DFT results

With r²SCAN, we obtain for Sc2FeS4 in I41/amd an electronic DOS in a window of about ±0.4 eV centered on the Fermi energy of 0.399 states/eV per atom, an electron spin polarization in an energy window around E_F of -98.47 % and a highest spin moment of any atom of 3.391 Bohr magnetons.
Calculations on an Au atom occupying an Al lattice site (AuAl) in Cr3Si-type triniobium aluminide (1 in every 8 substituted) with PBEsol yield an electronic DOS in a window of about ±0.4 eV centered on the Fermi energy of 1.188 states/eV per atom.
With r²SCAN+rVV10, we obtain for a Zn atom occupying a Cu lattice site (ZnCu) (next to 3 Ag and 9 Cu) in Cu2Ag3 in No. 166 (1 in every 16 substituted) an electronic DOS in a window of about ±0.4 eV centered on the Fermi energy of 0.286 states/eV per atom.
With r²SCAN+D3(BJ), we obtain for a neutral vacancy on the In sublattice (v_In) in InVSc2N in No. 123 (30-atom simulation cell) an electronic DOS in a window of about ±0.4 eV centered on the Fermi energy of 0.531 states/eV per atom, an electron spin polarization in an energy window around E_F of 4.80 %, a net μ_spin per cell of 13.74 Bohr magnetons and a highest spin moment of any atom of 1.880 Bohr magnetons.
With rVV10, we obtain for a Cl atom occupying a Te lattice site (ClTe) (site 1 of 6) in Mo3TiSe2Te6 in No. 156 (1 in every 18 substituted) an electronic DOS in a window of about ±0.4 eV centered on the Fermi energy of 0.515 states/eV per atom.
Calculations on V substituting for Co in Co3Si in P63/mmc (1 in 18) with PBEsol yield an electronic DOS in a window of about ±0.4 eV centered on the Fermi energy of 1.221 states/eV per atom.
With r²SCAN, we obtain for Rh7Y in No. 225 an electronic DOS in a window of about ±0.4 eV centered on the Fermi energy of 0.983 states/eV per atom.
With r²SCAN, we obtain for Ga substituting for Zn in Ba4Au3Zn in Pmm2 (1 in 4) an electronic DOS in a window of about ±0.4 eV centered on the Fermi energy of 0.734 states/eV per atom.